First-principles data

Within r2SCAN shifted to the HSE06 gap, BiCuF6 in Fm-3m is found to have a RI (long-wavelength limit) of 2.26, an ε_inf of 5.09, a n at 589 nm of 3.01, an optical absorption edge at 1 μm⁻¹ (direct transitions only) of 1.72 eV, a theoretical absorption onset energy minus bandgap of 0.01 eV and an optical absorption edge at 10 μm⁻¹ (direct transitions only) of 1.83 eV. MnSb4S7 in C2/m was studied in r2SCAN+rVV10 shifted to the HSE06 gap, where its RI (long-wavelength limit) equals 3.69, its ε_inf equals 13.6, its n at 589 nm equals 4.14, its Δn(λ → ∞) equals 0.841, its birefringence at a wavelength of 589 nm equals 0.474 and its optical absorption edge at 1 μm⁻¹ (direct transitions only) equals 1.27 eV. Within r2SCAN+rVV10 shifted to the HSE06 gap, C5H8N2O3 in P21 is found to have a RI (long-wavelength limit) of 1.64, an ε_inf of 2.70, a n at 589 nm of 1.66, a Δn(λ → ∞) of 0.255, a birefringence at a wavelength of 589 nm of 0.276 and an Abbe's number of 50. C16H12N2O6Zn in P-1 was studied in r2SCAN+rVV10 shifted to the HSE06 gap, where its RI (long-wavelength limit) equals 1.80, its ε_inf equals 3.25, its n at 589 nm equals 1.87, its Δn(λ → ∞) equals 0.359, its birefringence at a wavelength of 589 nm equals 0.428 and its Abbe's number equals 16. Within r2SCAN+U shifted to the HSE06 gap, MgFeSi4O10 in P4/ncc is found to have a RI (long-wavelength limit) of 1.62, an ε_inf of 2.61, a n at 589 nm of 1.63, a Δn(λ → ∞) of 0.011, a birefringence at a wavelength of 589 nm of 0.012 and an Abbe's number of 61. Within r2SCAN shifted to the HSE06 gap, Ca5Si2N6 in C2/c is found to have a RI (long-wavelength limit) of 2.15, an ε_inf of 4.61, a n at 589 nm of 2.23, a Δn(λ → ∞) of 0.042, a birefringence at a wavelength of 589 nm of 0.064 and an Abbe's number of 19. Ba3CCl4O3 in Pnma was studied in r2SCAN shifted to the HSE06 gap, where its RI (long-wavelength limit) equals 1.72, its ε_inf equals 2.97, its n at 589 nm equals 1.74, its Δn(λ → ∞) equals 0.040, its birefringence at a wavelength of 589 nm equals 0.042 and its Abbe's number equals 52. Within r2SCAN+rVV10 shifted to the HSE06 gap, BrCl3Nb in C2/m is found to have a RI (long-wavelength limit) of 2.26, an ε_inf of 5.12, a n at 589 nm of 2.46, a Δn(λ → ∞) of 0.317, a birefringence at a wavelength of 589 nm of 0.499 and an optical absorption edge at 1 μm⁻¹ (direct transitions only) of 2.54 eV. Within r2SCAN shifted to the HSE06 gap, H6IrNaRa in F-43m is found to have a RI (long-wavelength limit) of 1.89, an ε_inf of 3.56, a n at 589 nm of 1.93, an Abbe's number of 30, an optical absorption edge at 1 μm⁻¹ (direct transitions only) of 4.86 eV and a theoretical absorption onset energy minus bandgap of 0.34 eV. wurtzite ZnSe in P63mc was studied in r2SCAN shifted to the HSE06 gap, where its RI (long-wavelength limit) equals 2.45, its ε_inf equals 5.99, its n at 589 nm equals 2.61, its Δn(λ → ∞) equals 0.018, its birefringence at a wavelength of 589 nm equals 0.017 and its optical absorption edge at 1 μm⁻¹ (direct transitions only) equals 2.51 eV. Measurements on ZnSe (F-43m) find a refractive index of 2.44 (at 2300 nm). Measurements on ZnSe (cubic, F-43m) find an electronic permittivity of 5.9. O3RaSr2 in P-3m1 was studied in r2SCAN shifted to the HSE06 gap, where its RI (long-wavelength limit) equals 1.89, its ε_inf equals 3.56, its n at 589 nm equals 1.93, its Δn(λ → ∞) equals 0.002, its birefringence at a wavelength of 589 nm equals 0.001 and its Abbe's number equals 31. CrS2 in R3m was studied in r2SCAN+rVV10 shifted to the HSE06 gap, where its RI (long-wavelength limit) equals 4.03, its ε_inf equals 16.2, its n at 589 nm equals 4.09, its Δn(λ → ∞) equals 1.477, its birefringence at a wavelength of 589 nm equals 1.355 and its optical absorption edge at 1 μm⁻¹ (direct transitions only) equals 1.13 eV. PbAc2Br8 in C2/m was studied in r2SCAN shifted to the HSE06 gap + spin-orbit coupling, where its RI (long-wavelength limit) equals 2.04, its ε_inf equals 4.15, its n at 589 nm equals 2.11, its Δn(λ → ∞) equals 0.129, its birefringence at a wavelength of 589 nm equals 0.152 and its Abbe's number equals 18. Ba3Er2O5Cl2 in I4/mmm was studied in r2SCAN shifted to the HSE06 gap, where its RI (long-wavelength limit) equals 1.87, its ε_inf equals 3.50, its n at 589 nm equals 1.90, its Δn(λ → ∞) equals 0.008, its birefringence at a wavelength of 589 nm equals 0.009 and its Abbe's number equals 43. BiCdCl6K in P-31c was studied in r2SCAN shifted to the HSE06 gap + spin-orbit coupling, where its RI (long-wavelength limit) equals 1.87, its ε_inf equals 3.50, its n at 589 nm equals 1.94, its Δn(λ → ∞) equals 0.038, its birefringence at a wavelength of 589 nm equals 0.045 and its Abbe's number equals 17. Ca2PbO4 in Pbam was studied in r2SCAN shifted to the HSE06 gap, where its RI (long-wavelength limit) equals 2.04, its ε_inf equals 4.15, its n at 589 nm equals 2.11, its Δn(λ → ∞) equals 0.034, its birefringence at a wavelength of 589 nm equals 0.046 and its Abbe's number equals 16. I2PuS2 in C2/m was studied in r2SCAN+rVV10 shifted to the HSE06 gap, where its RI (long-wavelength limit) equals 2.51, its ε_inf equals 6.30, its n at 589 nm equals 2.31, its Δn(λ → ∞) equals 0.287, its birefringence at a wavelength of 589 nm equals 0.657 and its optical absorption edge at 1 μm⁻¹ (direct transitions only) equals 1.42 eV. Cs2H2P2O7 in C2/c was studied in r2SCAN shifted to the HSE06 gap, where its RI (long-wavelength limit) equals 1.56, its ε_inf equals 2.43, its n at 589 nm equals 1.57, its Δn(λ → ∞) equals 0.031, its birefringence at a wavelength of 589 nm equals 0.032 and its Abbe's number equals 79. Within r2SCAN+rVV10 shifted to the HSE06 gap, Br2LuS2Tm in Pmm2 is found to have a RI (long-wavelength limit) of 2.13, an ε_inf of 4.52, a n at 589 nm of 2.21, a Δn(λ → ∞) of 0.112, a birefringence at a wavelength of 589 nm of 0.146 and an Abbe's number of 20. C24H22CuN4O8 in P-1 was studied in r2SCAN+rVV10 shifted to the HSE06 gap, where its RI (long-wavelength limit) equals 1.70, its ε_inf equals 2.90, its n at 589 nm equals 1.73, its Δn(λ → ∞) equals 0.239, its birefringence at a wavelength of 589 nm equals 0.262 and its Abbe's number equals 32. CaF9Hg2Rb3 in P-3m1 was studied in r2SCAN shifted to the HSE06 gap, where its RI (long-wavelength limit) equals 1.54, its ε_inf equals 2.38, its n at 589 nm equals 1.56, its Δn(λ → ∞) equals 0.004, its birefringence at a wavelength of 589 nm equals 0.006 and its Abbe's number equals 42. Within r2SCAN+U+rVV10 shifted to the HSE06 gap, CrMn5O12 in C2/m is found to have a RI (long-wavelength limit) of 2.48, an ε_inf of 6.15, a n at 589 nm of 2.68, a Δn(λ → ∞) of 0.514, a birefringence at a wavelength of 589 nm of 0.588 and an optical absorption edge at 1 μm⁻¹ (direct transitions only) of 2.32 eV. Within r2SCAN+rVV10 shifted to the HSE06 gap, CsAuCl2 in R-3m is found to have a RI (long-wavelength limit) of 1.56, an ε_inf of 2.43, a n at 589 nm of 1.58, a Δn(λ → ∞) of 0.142, a birefringence at a wavelength of 589 nm of 0.152 and an Abbe's number of 38. Within r2SCAN+rVV10 shifted to the HSE06 gap, Ag2RbS4Sb in I-42m is found to have a RI (long-wavelength limit) of 2.42, an ε_inf of 5.84, a n at 589 nm of 2.67, a Δn(λ → ∞) of 0.195, a birefringence at a wavelength of 589 nm of 0.254 and an optical absorption edge at 1 μm⁻¹ (direct transitions only) of 2.47 eV. Within r2SCAN+U shifted to the HSE06 gap, Cl6LiMnNa in P312 is found to have a RI (long-wavelength limit) of 2.01, an ε_inf of 4.02, a n at 589 nm of 2.30, a Δn(λ → ∞) of 0.055, a birefringence at a wavelength of 589 nm of 0.144 and an optical absorption edge at 1 μm⁻¹ (direct transitions only) of 2.29 eV. Within r2SCAN+rVV10 shifted to the HSE06 gap, GaIn2S6Y in C2/c is found to have a RI (long-wavelength limit) of 2.40, an ε_inf of 5.75, a n at 589 nm of 2.54, a Δn(λ → ∞) of 0.075, a birefringence at a wavelength of 589 nm of 0.099 and an Abbe's number of 12. Within r2SCAN+U shifted to the HSE06 gap, Ba3Co2O8 in R-3m is found to have a RI (long-wavelength limit) of 2.16, an ε_inf of 4.67, a n at 589 nm of 2.33, a Δn(λ → ∞) of 0.023, a birefringence at a wavelength of 589 nm of 0.009 and an optical absorption edge at 1 μm⁻¹ (direct transitions only) of 2.75 eV. Within r2SCAN shifted to the HSE06 gap, AlO6OsSr in P312 is found to have a RI (long-wavelength limit) of 2.32, an ε_inf of 5.40, a n at 589 nm of 2.29, a Δn(λ → ∞) of 0.188, a birefringence at a wavelength of 589 nm of 0.458 and an optical absorption edge at 1 μm⁻¹ (direct transitions only) of 1.59 eV. Within r2SCAN+U+rVV10 shifted to the HSE06 gap, (NH4)2MnCl4·2H2O in I-42m is found to have a RI (long-wavelength limit) of 1.67, an ε_inf of 2.79, a n at 589 nm of 1.69, a Δn(λ → ∞) of 0.037, a birefringence at a wavelength of 589 nm of 0.040 and an Abbe's number of 49. Experimentally, (NH4)2MnCl4(H2O)2 (phase not stated) has a refractive index of 1.607 (at 589 nm, least principal value). Au2CsH6K3 in P-3m1 was studied in r2SCAN shifted to the HSE06 gap, where its RI (long-wavelength limit) equals 1.80, its ε_inf equals 3.26, its n at 589 nm equals 1.90, its Δn(λ → ∞) equals 0.106, its birefringence at a wavelength of 589 nm equals 0.131 and its optical absorption edge at 1 μm⁻¹ (direct transitions only) equals 2.74 eV. Within r2SCAN+rVV10 shifted to the HSE06 gap, Br12CdGe5 in C2/m is found to have a RI (long-wavelength limit) of 2.37, an ε_inf of 5.60, a n at 589 nm of 2.51, a Δn(λ → ∞) of 0.083, a birefringence at a wavelength of 589 nm of 0.103 and an Abbe's number of 12. N2Se3Tb4 in C2/m was studied in r2SCAN shifted to the HSE06 gap, where its RI (long-wavelength limit) equals 2.50, its ε_inf equals 6.25, its n at 589 nm equals 2.67, its Δn(λ → ∞) equals 0.081, its birefringence at a wavelength of 589 nm equals 0.121 and its optical absorption edge at 1 μm⁻¹ (direct transitions only) equals 2.90 eV.